DFT results

When sulfur grain boundary diffusion in fcc iridium at the Σ9 (221)[1-10] symmetric tilt GB is calculated with DFT-PBEsol (remark: the same calculation in r2SCAN missed its lab check), the Em of the substitutional S–Ir vacancy pair along [1-10] is 2.03 eV, the Em of the substitutional S–Ir vacancy pair along [11-4] is 2.13 eV, the Em of the S interstitial/interstitialcy along [1-10] is 0.81 eV and the Em of the S interstitial/interstitialcy along [11-4] is 3.70 eV.